Simulation summary

stibivanite (VSb2O5) (space group C2/c) / r2SCAN+U / electric field gradient Vzz at V 6.78 ×10²¹ V/m² / EFG asymmetry (V) 0.22 / abs(CQ) for V 8.52 MHz / frequency of the uppermost V NQR line 1.82 MHz / electric field gradient Vzz at Sb -37.2 ×10²¹ V/m² / EFG asymmetry (Sb) 0.25
indium titanium tantalum selenide In2TiTa2Se6 (space group C2/m, monoclinic) / r2SCAN+rVV10 / electric field gradient Vzz at In -18.2 ×10²¹ V/m² / EFG asymmetry (In) 0.59 / abs(CQ) for In 339 MHz / frequency of the uppermost In NQR line 54.9 MHz / electric field gradient Vzz at Ti 1.83 ×10²¹ V/m² / EFG asymmetry (Ti) 0.86
intermetallic YTaPd6 (space group P4/mmm, tetragonal) / r²SCAN / electric field gradient Vzz at Y 0.61 ×10²¹ V/m² / EFG asymmetry (Y) 0.00 / electric field gradient Vzz at Ta -2.00 ×10²¹ V/m² / EFG asymmetry (Ta) 0.00 / abs(CQ) for Ta 153 MHz / frequency of the uppermost Ta NQR line 32.8 MHz
intermetallic VAl28 (space group I-43m, cubic) / r²SCAN / electric field gradient Vzz at V 0.00 ×10²¹ V/m²
Hf3Mn2In (space group P4/mmm) / r²SCAN / electric field gradient Vzz at Mn 3.05 ×10²¹ V/m² / EFG asymmetry (Mn) 0.00 / abs(CQ) for Mn 24.3 MHz / frequency of the uppermost Mn NQR line 7.29 MHz / electric field gradient Vzz at In -1.77 ×10²¹ V/m² / EFG asymmetry (In) 0.00
BiGaV2S6 (space group P21/m) / r2SCAN+rVV10 / electric field gradient Vzz at Bi -26.3 ×10²¹ V/m² / EFG asymmetry (Bi) 0.97 / abs(CQ) for Bi 269 MHz / frequency of the uppermost Bi NQR line 41.2 MHz / electric field gradient Vzz at Ga 3.71 ×10²¹ V/m² / EFG asymmetry (Ga) 0.98
cesium gold fluoride Cs2AuF4 (space group P4/mmm, tetragonal) / r²SCAN / electric field gradient Vzz at Cs 2.79 ×10²¹ V/m² / EFG asymmetry (Cs) 0.20 / abs(CQ) for Cs 0.231 MHz / frequency of the uppermost Cs NQR line 0.049 MHz / electric field gradient Vzz at F 13.5 ×10²¹ V/m² / EFG asymmetry (F) 0.06
cesium thallium oxide CsTlO2 (space group R-3m, rhombohedral) / r²SCAN / electric field gradient Vzz at O -4.29 ×10²¹ V/m² / EFG asymmetry (O) 0.00 / abs(CQ) for O 2.65 MHz / frequency of the uppermost O NQR line 0.796 MHz
intermetallic PrCd2 (space group P6/mmm, hexagonal) / r²SCAN / electric field gradient Vzz at Cd 12.1 ×10²¹ V/m² / EFG asymmetry (Cd) 0.00
thulium vanadium oxide Tm2V2O7 (space group Fd-3m, cubic) / r2SCAN+U / electric field gradient Vzz at V -6.55 ×10²¹ V/m² / EFG asymmetry (V) 0.00 / abs(CQ) for V 8.23 MHz / frequency of the uppermost V NQR line 1.76 MHz
LiAgI2Br6 (space group P-1, triclinic) / r2SCAN+rVV10 / electric field gradient Vzz at Li 0.113 ×10²¹ V/m² / EFG asymmetry (Li) 0.28 / abs(CQ) for Li 0.109 MHz / frequency of the uppermost Li NQR line 0.055 MHz / electric field gradient Vzz at Ag -5.39 ×10²¹ V/m² / EFG asymmetry (Ag) 0.53
CdI2-type CoO2 / r2SCAN+U+rVV10 / electric field gradient Vzz at Co 12.3 ×10²¹ V/m² / EFG asymmetry (Co) 0.86 / abs(CQ) for Co 125 MHz / frequency of the uppermost Co NQR line 24.6 MHz / electric field gradient Vzz at O -2.57 ×10²¹ V/m² / EFG asymmetry (O) 0.01
actinium silver indium fluoride AcAg2InF8 (space group P2/m, monoclinic) / r²SCAN / electric field gradient Vzz at Ag 3.97 ×10²¹ V/m² / EFG asymmetry (Ag) 0.66 / electric field gradient Vzz at In 13.0 ×10²¹ V/m² / EFG asymmetry (In) 0.45 / abs(CQ) for In 242 MHz / frequency of the uppermost In NQR line 39.6 MHz
tantalum niobium oxide TaNbO5 (space group Cc, monoclinic) / r²SCAN / electric field gradient Vzz at Ta 15.6 ×10²¹ V/m² / EFG asymmetry (Ta) 0.85 / abs(CQ) for Ta 1198 MHz / frequency of the uppermost Ta NQR line 237 MHz / electric field gradient Vzz at Nb -16.4 ×10²¹ V/m² / EFG asymmetry (Nb) 0.34
Hf2Fe2Ir2GaAl (space group P-4m2, tetragonal) / r²SCAN / electric field gradient Vzz at Fe 0.084 ×10²¹ V/m² / EFG asymmetry (Fe) 0.92 / electric field gradient Vzz at Ga 0.11 ×10²¹ V/m² / EFG asymmetry (Ga) 0.00 / abs(CQ) for Ga 0.453 MHz / frequency of the uppermost Ga NQR line 0.227 MHz
intermetallic YPd2ZnGa2 (space group P-3m1, trigonal) / r²SCAN / electric field gradient Vzz at Y -0.43 ×10²¹ V/m² / EFG asymmetry (Y) 0.00 / electric field gradient Vzz at Zn 4.15 ×10²¹ V/m² / EFG asymmetry (Zn) 0.00 / abs(CQ) for Zn 12.2 MHz / frequency of the uppermost Zn NQR line 3.67 MHz
francium sodium manganese arsenide Fr2NaMnAs2 (space group Ibam, orthorhombic) / r2SCAN+rVV10 / electric field gradient Vzz at Mn -1.74 ×10²¹ V/m² / EFG asymmetry (Mn) 0.58 / abs(CQ) for Mn 13.9 MHz / frequency of the uppermost Mn NQR line 3.93 MHz / electric field gradient Vzz at As 4.69 ×10²¹ V/m² / EFG asymmetry (As) 0.87
hafnium zirconium tantalum nitride Hf2ZrTaN (space group P4/mmm, tetragonal) / r²SCAN / electric field gradient Vzz at Hf -26.0 ×10²¹ V/m² / EFG asymmetry (Hf) 0.02 / abs(CQ) for Hf 2119 MHz / frequency of the uppermost Hf NQR line 454 MHz / electric field gradient Vzz at Zr -9.70 ×10²¹ V/m² / EFG asymmetry (Zr) 0.00
sodium scandium chromium telluride Na4Sc3CrTe8 (space group R-3m, rhombohedral) / r2SCAN+rVV10 / electric field gradient Vzz at Sc 0.48 ×10²¹ V/m² / EFG asymmetry (Sc) 0.30 / abs(CQ) for Sc 2.57 MHz / frequency of the uppermost Sc NQR line 0.545 MHz / electric field gradient Vzz at Cr -0.40 ×10²¹ V/m² / EFG asymmetry (Cr) 0.07
Y2MnCo (space group R3m) / r2SCAN+rVV10 / electric field gradient Vzz at Mn 1.52 ×10²¹ V/m² / EFG asymmetry (Mn) 0.00 / abs(CQ) for Mn 12.2 MHz / frequency of the uppermost Mn NQR line 3.65 MHz / electric field gradient Vzz at Co -2.38 ×10²¹ V/m² / EFG asymmetry (Co) 0.00
francium vanadium telluride FrVTe2 (space group C2/c, monoclinic) / r2SCAN+rVV10 / electric field gradient Vzz at Fr 6.00 ×10²¹ V/m² / EFG asymmetry (Fr) 0.75 / electric field gradient Vzz at V 2.45 ×10²¹ V/m² / EFG asymmetry (V) 0.56 / abs(CQ) for V 3.08 MHz / frequency of the uppermost V NQR line 0.639 MHz
calcium palladium gallium silicide Ca2Pd4GaSi3 (space group P-4m2, tetragonal) / r²SCAN / electric field gradient Vzz at Ca 1.03 ×10²¹ V/m² / EFG asymmetry (Ca) 0.17 / abs(CQ) for Ca 1.01 MHz / frequency of the uppermost Ca NQR line 0.216 MHz / electric field gradient Vzz at Ga -3.63 ×10²¹ V/m² / EFG asymmetry (Ga) 0.00
U3Pt3Sn4 (space group I-43d) / r²SCAN / electric field gradient Vzz at Sn 3.71 ×10²¹ V/m² / EFG asymmetry (Sn) 0.53
panichiite ((NH4)2SnCl6) / r2SCAN+rVV10 / electric field gradient Vzz at N 0.00 ×10²¹ V/m² / electric field gradient Vzz at H 3.11 ×10²¹ V/m² / EFG asymmetry (H) 0.00 / abs(CQ) for H 0.215 MHz / frequency of the uppermost H NQR line 0.161 MHz / electric field gradient Vzz at Sn 0.00 ×10²¹ V/m²